CaGeO3 perovskite (Pnma) by PBEsol+D3(BJ) => calculated widest DOS gap near the Fermi level E_F 2.188 eV, calculated E_gap (HOMO-LUMO) 2.188 eV
TlHgCl3 (Pnma), (010) surface, 6.4 Å film by HISS => CBM depth below vacuum 3.11 eV
KIrSe₂ (potassium iridium selenide) (R3̄m, #166), (112̄0) facet, t_film = 11.6 Å by r2SCAN => calculated band gap 0.51 eV
Hg₂ZnCd₃S₂Se₄ (P1, #1) by LDA => volume per atom 25.6 Å³/atom
Si8Ge3Sn5 (P1), C substituting for Sn (next to 1 Ge and 3 Si), 1 in 10 by r2SCAN => cell length a 4.056 Å, b lattice parameter 9.024 Å, c-axis length 10.72 Å, average bond length at the dopant site (4 nearest neighbors) 2.047 Å, relative change in mean atomic volume -5.321 %
BaTiF₅ (barium titanium fluoride) (C2/c, #15), neutral H interstitial defect, 42-atom supercell, referenced to the pure elements by r2SCAN => defect formation energy 1.06 eV
TiRuFeGe (titanium ruthenium iron germanide) (F4̄3m, #216), (110) facet, t_film = 8.3 Å by r²SCAN+rVV10 (remark: doubtful: the cells may be in different spin or electronic states, so their differences needn't come from the stated change) => surface formation energy 2.78 J m⁻²
YZrAs (yttrium zirconium arsenide) (P4/nmm, #129), (100) facet, t_film = 6.1 Å by HSE06 (remark: doubtful: it includes the strain energy of another functional's geometry) => surface formation energy 1.46 J m⁻²
MgGa₁₂ intermetallic (Im3̄, #204), neutral B interstitial defect, 52-atom host supercell, Mg-rich regime by PBEsol (remark: doubtful: the cell's symmetry or starting geometry may have kept it from a lower structure) => defect formation energy 1.80 eV
MoSi7C8 (I-4m2) by HISS => near-Fermi-level density of states (DOS, window half-width ≈ 0.4 eV) 0.002 states/eV per atom, largest single-site spin moment (m_max) 1.207 Bohr magnetons
CrB-type nickel monoboride, Li replacing Ni, site fraction 1/12 by HISS => near-Fermi-level density of states (DOS, window half-width ≈ 0.4 eV) 0.181 states/eV per atom
Rh₂Pd₁₃ intermetallic (P1̄, #2), (001) facet, t_film = 7.6 Å by HSE06 => magnetization M 0.61 Bohr magnetons per atom